Computed values

1. 4L MoS2 in the AbA/CaC/AbA/BcB stacking sequence, registry given bottom first, anions in caps: optB86b-vdW (remark: not checked against measurements; this method probably binds layers somewhat too strongly) interlayer binding energy (per interface) 25.21 meV/Å²